First-principles data

CdAlSbSe (R3m, no. 160); r2SCAN+rVV10; bulk modulus: 55 GPa
Ca5LaCu16Al7 (P4/mmm, no. 123); r²SCAN; bulk modulus: 80 GPa